| crystal | system | method | remark | energy relative to the polar orthorhombic Pca2_1 film [meV per formula unit] |
|---|---|---|---|---|
| Al-doped antipolar orthorhombic Pbca Hf₀.₅Zr₀.₅O₂ with 12.5% Al on the cation sites and 3.12% charge-compensating O vacancies on the O sites | in-plane cell vectors of the polar phase's (111) plane scaled by 0% biaxial strain, own orientation of lowest energy, one special quasi-random Hf₁₄Zr₁₄Al₄O₆₂ cell | r²SCAN+rVV10 | not checked against measurements; the polar phase is strongly distorted; a more distorted form of the stress-free polar phase is lower | 1.5 |
| N-doped Pca2₁ HfO₂ with N substituting on 3.12% of the anion sublattice and compensating O vacancies on 1.56% of O sites | lattice-matched to the (001) plane of the polar phase at -2% biaxial strain, in its own lowest-energy orientation, Hf₃₂O₆₁N₂ supercell | DFT (LDA) | not checked against measurements | -27.4 |
| Hf₀.₅Zr₀.₅O₂ with the monoclinic P21/c structure, Lu acceptors on 6.25% of the cation sublattice, O-site vacancies (1.56%) providing charge compensation | in-plane cell vectors of the polar phase's (001) plane scaled by +2% biaxial strain, own orientation of lowest energy, one special quasi-random Hf₁₅Zr₁₅Lu₂O₆₃ cell | DFT (LDA) | not checked against measurements | -70.3 |
| polar orthorhombic (Pca21) HfO2 with Gd on 6.25% of the cation sites and compensating vacancies on 1.56% of the O sites | clamped to the polar phase's (001) plane at 0% biaxial strain, in its own lowest orientation, one quasi-random Hf30Gd2O63 cell | DFT-PBEsol | not checked against measurements | 0.0 |
| polar orthorhombic (Pca21) ZrO2 with Ga on 6.25% of the cation sites and compensating vacancies on 1.56% of the O sites | clamped to the polar phase's (001) plane at +1% biaxial strain, in its own lowest orientation, one quasi-random Zr30Ga2O63 cell | DFT (LDA) | not checked against measurements | -4.0 |
| La-doped antipolar orthorhombic Pbca ZrO₂ with 12.5% La on the cation sites and 3.12% charge-compensating O vacancies on the O sites | in-plane cell vectors of the polar phase's (111) plane scaled by 0% biaxial strain, own orientation of lowest energy, one special quasi-random Zr₂₈La₄O₆₂ cell | DFT-r2SCAN | not checked against measurements; the polar phase is strongly distorted | 3.3 |
| tetragonal (P42/nmc) Hf0.5Zr0.5O2 with Ca on 6.25% of the cation sites and compensating vacancies on 3.12% of the O sites | clamped to the polar phase's (111) plane at -2% biaxial strain, in its own lowest orientation, one quasi-random Hf15Zr15Ca2O62 cell | DFT-PBEsol | the same calculation in r2SCAN+rVV10 missed its lab check; the tetragonal cell is distorted, and is tetragonal only on average | -40.7 |
| Nd-doped antipolar orthorhombic Pbca ZrO₂ with 6.25% Nd on the cation sites and 1.56% charge-compensating O vacancies on the O sites | in-plane cell vectors of the polar phase's (001) plane scaled by -2% biaxial strain, own orientation of lowest energy, one special quasi-random Zr₃₀Nd₂O₆₃ cell | HSE06 on r²SCAN+rVV10 geometries | not checked against measurements | -27.7 |
| monoclinic (P21/c) ZrO2 with La on 6.25% of the cation sites and compensating vacancies on 1.56% of the O sites | clamped to the polar phase's (111) plane at +2% biaxial strain, in its own lowest orientation, one quasi-random Zr30La2O63 cell | HSE06 on r²SCAN+rVV10 geometries | not checked against measurements | -3.6 |
| ZrO₂ + 6.25 at.% La + 6.25 at.% Ta (cation basis), orthorhombic Pbca, antipolar | in-plane cell vectors of the polar phase's (001) plane scaled by +2% biaxial strain, own orientation of lowest energy, one special quasi-random Zr₂₈La₂Ta₂O₆₄ cell | DFT-r2SCAN | not checked against measurements | -5.8 |
| HfO₂ with the monoclinic P21/c structure, La acceptors on 6.25% of the cation sublattice, O-site vacancies (1.56%) providing charge compensation | in-plane cell vectors of the polar phase's (001) plane scaled by -3% biaxial strain, own orientation of lowest energy, one special quasi-random Hf₃₀La₂O₆₃ cell | HSE06 on r²SCAN+rVV10 geometries | not checked against measurements | -25.9 |
| polar orthorhombic (Pca21) ZrO2 with Sn on 6.25% of the cation sites | clamped to the polar phase's (111) plane at +2% biaxial strain, in its own lowest orientation, one quasi-random Zr30Sn2O64 cell | DFT-PBEsol | not checked against measurements | 0.0 |
| non-polar orthorhombic (Pbcn) Hf0.5Zr0.5O2 | clamped to the polar phase's (011) plane at +3% biaxial strain, in its own lowest orientation, one quasi-random Hf16Zr16O64 cell | DFT-r2SCAN | not checked against measurements | 29.6 |
| polar orthorhombic (Pca21) ZrO2 with La on 6.25% of the cation sites and Nb on 6.25% of the cation sites | clamped to the polar phase's (001) plane at +2% biaxial strain, in its own lowest orientation, one quasi-random Zr28La2Nb2O64 cell | r²SCAN+rVV10 | not checked against measurements | -9.8 |
| monoclinic (P21/c) HfO2 with La on 12.5% of the cation sites and compensating vacancies on 3.12% of the O sites | clamped to the polar phase's (001) plane at +2% biaxial strain, in its own lowest orientation, one quasi-random Hf28La4O62 cell | r²SCAN+rVV10 | not checked against measurements; the polar phase is strongly distorted | -28.4 |
| P42/nmc tetragonal Hf₀.₅Zr₀.₅O₂, Ba on 3.12% of cation sites, compensating O vacancies on 1.56% of O sites | in-plane cell vectors of the polar phase's (111) plane scaled by -2% biaxial strain, own orientation of lowest energy, one special quasi-random Zr₁₆Hf₁₅BaO₆₃ cell | DFT-PBEsol | the same calculation in r2SCAN+rVV10 missed its lab check; the tetragonal cell is distorted, and is tetragonal only on average | 8.8 |